According to DFT (PBEsol), the (11-20) surface of MgTi4InN2 in P-6m2 (6.1 Å film) has an E<sub>vac</sub> − E<sub>F</sub> of 3.39 eV. At the DFT (r2SCAN) level, Ti<sub>5</sub>Ru<sub>4</sub>Zn in #123 shows a cell length a of 3.076 Å and a c of 15.39 Å. At the DFT (r2SCAN) level, a (001) slab of ScMnGe in #129 (20.2 Å thin film) shows a density of states N(E) averaged over approximately E<sub>F</sub> ± 0.2 eV of 0.414 states/eV per atom, a spin polarization near the Fermi level of -55.39 % and a maximum atom-resolved spin moment of 3.903 μ_B. At the PET-OMat-S (machine-learned potential) level, Ti<sub>2</sub>IrGe<sub>2</sub> in #12 shows a G<sub>VRH</sub> of 43.37 GPa, a polycrystalline Young's modulus (Hill) of 118.3 GPa, a Poisson's ratio (Voigt–Reuss–Hill average) of 0.364, a polycrystalline P-wave velocity of 4.797 km/s, a speed of sound (shear waves, polycrystal) of 2.218 km/s and a Debye temperature Θ<sub>D</sub> from the average sound velocity of 293.3 K. At the DFT (PBEsol) level, a (110) slab of CrNi<sub>5</sub>Zn<sub>4</sub> in #123 (5.5 Å thin film) (remark: doubtful) shows a calculated E<sub>g</sub> of 0.00 eV. At the DFT (r2SCAN) level, the point defect V<sub>Ni</sub> (q = 0) in Cu<sub>2</sub>NiSnO<sub>4</sub> in #10 (32-atom supercell, elemental reference states) shows an E<sub>f</sub> of 2.62 eV. At the HSE06+D3(BJ) level, the point defect Sc<sub>Zr</sub> (site 1 of 3) in Zr<sub>5</sub>P<sub>2</sub>Se<sub>4</sub> in #12 (1 out of 15) shows a density of states N(E) averaged over approximately E<sub>F</sub> ± 0.4 eV of 0.270 states/eV per atom. At the hybrid DFT (HSE06) level, a thin film exposing the (001) face of Sc<sub>3</sub>Se (slab thickness of about 8 Å) shows a calculated E<sub>g</sub> of 0.00 eV. At the rev-vdW-DF2 level, a nanosheet of Pt<sub>2</sub>SSe<sub>2</sub>Te in #4 (3L) (remark: doubtful) shows an ionization potential (IP) of 5.69 eV. At the DFT (r2SCAN) level, the point defect Pt<sub>As</sub> (q = 0) (site 2 of 2) in CaPtAs in #187 (36-atom supercell, elemental reference states) shows an E<sub>f</sub> of 1.71 eV. At the hybrid DFT (HSE06) level, Ba<sub>3</sub>CaO<sub>4</sub> in #221 shows a ρ<sub>calc</sub> of 5.459 g/cc, an avg. NN distance r<sub>NN</sub> of 2.697 Å, a cell length a of 5.394 Å and a Ba–neighbour distance averaged over the 6 closest atoms of 2.697 Å. At the DFT (r2SCAN) level, Sn substituting for In (next to 2 In and 8 Sb) in In6AsSb5 in P4mm (1 in 12) (remark: doubtful) shows a density of states N(E) averaged over approximately E<sub>F</sub> ± 0.4 eV of 0.437 states/eV per atom. At the PET-MAD-S 1.6 (machine-learned potential) level, Cu<sub>8</sub>P in #139 shows an average volume per atom of 11.6 Å^3/atom. At the HISS level, Hg substituting for Cd in a sheet of CdI2 (1 in 16) shows an electron affinity (EA) of 4.08 eV. According to DFT (r2SCAN), a (100) slab of La<sub>4</sub>RuIr in #65 (14.1 Å thin film) has a surface energy per unit area of 0.72 J/m². At the SCAN+rVV10 level, the point defect As<sub>Sn</sub> in rock-salt SnSe (1 out of 16) (remark: doubtful: it includes the strain energy of another functional's geometry) shows an energy of substitution of 1.07 eV. At the DFT (r2SCAN) level, Ba<sub>2</sub>Sr<sub>3</sub>Pd in #71 shows an average volume per atom of 51.1 Å^3/atom. At the hybrid DFT (HSE06) level, a neutral Cu vacancy (site 2 of 2) in Pd2Cu3 in C2/m (30-atom cell, Cu-rich) (remark: doubtful: it includes the strain energy of another functional's geometry) shows an E<sub>f</sub> of 1.25 eV. At the DFT (r2SCAN) level, a (10-10) slab of PtCu<sub>4</sub>Ga in #164 (3.6 Å thin film) shows a density of states N(E) averaged over approximately E<sub>F</sub> ± 0.2 eV of 0.457 states/eV per atom. At the hybrid DFT (HSE06) level, Ni<sub>2</sub>Cu<sub>2</sub>Al<sub>2</sub>In in #38 shows a calculated E<sub>g</sub> of 0.00 eV. At the DFT (r2SCAN) level, the point defect Mo<sub>Au</sub> in AuIn<sub>2</sub> in #225 (1 out of 8) shows a cell length a of 6.561 Å, an average of the 8 shortest interatomic distances from the doping site of 2.786 Å and a per-atom volume change ΔV/V<sub>0</sub> of -0.572 %. At the hybrid DFT (HSE06) level, Ta12RhAuSb2 in Pmm2 shows a density of states N(E) averaged over approximately E<sub>F</sub> ± 0.4 eV of 0.577 states/eV per atom and an energy relative to the composition-weighted average of Ta<sub>6</sub>RhSb and Ta<sub>6</sub>AuSb in their P-4m2 forms of -4.987 meV per atom. At the hybrid DFT (HSE06) level, Rb<sub>2</sub>SbSnH in #11 shows an E<sub>f</sub> of -0.35 eV per atom. According to DFT (PBEsol), ZrTi7Se8 in Cm has an average volume per atom of 17.2 Å^3/atom. According to DFT (r2SCAN), ScCr<sub>5</sub> in #12 has a density of states N(E) averaged over approximately E<sub>F</sub> ± 0.4 eV of 0.911 states/eV per atom. According to hybrid DFT (HSE06), a (110) slab of LaYInGa in #216 (5.3 Å thin film) (remark: doubtful: it includes the strain energy of another functional's geometry) has a surface energy per unit area of 0.90 J/m². According to TASK, Sr4Si3GeF4 in Pm has a direction-averaged hole mass m<sub>h</sub> (harmonic mean) of 1.528 m0. According to TASK, a thin film exposing the (100) face of BaGaAlTe<sub>4</sub> (about 8 Å thick, orientation given in the ordered crystal's axes, with sulfur in place of the outermost tellurium) has an ionization potential (IP) of 5.70 eV. At the DFT (PBEsol) level, tin-site rhenium in ilmenite-type SnCaO3 (site fraction 1/8) shows an energy of substitution of 1.91 eV. At the DFT (r2SCAN) level, the point defect Ir<sub>Pt</sub> (next to 3 Pd and 9 Pt) in Pt<sub>6</sub>Pd<sub>2</sub>Cu in #187 (x_Ir = 4.17%) (remark: doubtful) shows a density of states N(E) averaged over approximately E<sub>F</sub> ± 0.4 eV of 1.262 states/eV per atom. At the hybrid DFT (HSE06) level, a (100) slab of SnGeO<sub>4</sub> in #47 (7.6 Å thin film) shows an electron affinity (EA) of 5.52 eV. According to DFT (r2SCAN), LaLuW<sub>2</sub>O<sub>8</sub> in #5 has an E<sub>f</sub> of -2.89 eV per atom.